| crystal | space group | system | method | remark | result | observed |
|---|---|---|---|---|---|---|
| PbGe3 | Cm | on the lattice of SnGe3 | PBE+SOC | - | D(E) averaged from about 0.4 eV below to about 0.4 eV above E_F 0.146 states/eV per atom | - |
| ordered WS1.5Se0.5 | - | freestanding sheet | HSE06 | - | calculated bandgap 2.26 eV | - |
| Zr8C3N5 | C2/m | C2/m order with 46% unlike pairs | r2SCAN+rVV10 | - | volume per atom 12.4 Å³ per atom | - |
| Sr3AlAs3 | Cmce | -4.5% uniaxial strain along [100], other dimensions held | r2SCAN | - | direction-averaged hole mass m_h (harmonic mean) 0.506 m_e; E_strain 18.26 meV per atom; σ (uniaxial, tension positive) -4.743 GPa | - |
| Al3GaP3As | R3m | +1.2% uniaxial strain along [0001] | GFN1-xTB (tight binding) | - | volume per atom 21.8 Å³ per atom | - |
| Si5GeP8 | Pm | +3% biaxial strain in the (010) plane, other dimensions held | r2SCAN | - | D(E) averaged from about 0.4 eV below to about 0.4 eV above E_F 0.134 states/eV per atom | - |
| double perovskite ReSr2LiO6 | Fm-3m | - | PBEsol | - | calculated bandgap 1.80 eV | - |
| silver orthothioarsenite (Ag3AsS3) | R3c | -3.6% biaxial strain in the (0001) plane, other dimensions held | HSE06@PBE | - | calculated bandgap 1.52 eV | unstrained Ag3AsS3 (R3c): band gap 2.0 eV (approximate) |
| Bi2CoMn4 | I4/mcm | - | PBE | - | maximum atom-resolved spin moment 3.470 Bohr magnetons | - |
| Al2SeS | P-6m2 | on the lattice of Ga2SeS | GW (G₀W₀@PBE) | - | calculated lowest direct band-gap energy E_dir 3.209 eV | - |
| Ga3Sc2YN6 | C2 | +1% biaxial strain in the (010) plane | PBEsol | - | calculated bandgap 1.41 eV | - |
| Zn5CaO6 | P3m1 | - | rigid-ion Morse (force field) | - | frequency of the lowest Γ-point optical mode (negative values denote imaginary frequencies) 26.13 cm^-1 | - |
| Ge2TiZrO6 | P4/mmm | - | PBEsol | doubtful | direction-averaged hole mass m_h (harmonic mean) 1.595 m_e | - |
| Cu4GeSiO8 | P3m1 | - | PBEsol | - | E_form -1.17 eV/atom | - |
| CaSrTi2O6 | Amm2 | -3% biaxial strain in the (001) plane, other dimensions held | rigid-ion Morse (force field) | doubtful | E_strain 30.30 meV per atom; average in-plane stress (tensile positive) -14.86 GPa | - |
| ordered Mg3Sb1.5As0.5 | R-3m | - | r2SCAN | - | crystal density 3.549 g/cm^3; ⟨d_NN⟩ 2.735 Å; lattice parameter a 9.061 Å; lattice parameter c 11.57 Å; mean distance between the magnesium site and the 8 closest atoms 3.035 Å | - |